Computed values

CaHfNa$_{2}$Te$_{4}$ (P2/m) (ε$_{biax}$ = -2.4% in the (001) plane, all other strains zero) was studied in r²SCAN, where its theoretical smallest direct gap equals 0.365 eV.
Li$_{2}$NaRbTe$_{2}$ (P4mm) was studied in DD-PBE0, where its theoretical smallest direct gap equals 3.137 eV.
Sr2AlNbO6 (Fm-3m) (+3% biaxial strain in the (111) plane, other dimensions held) was studied in LC-ωPBE, where its theoretical smallest direct gap equals 9.857 eV.
AgAlSSe (I2$_{1}$2$_{1}$2$_{1}$) was studied in optB88-vdW, where its theoretical smallest direct gap equals 1.523 eV.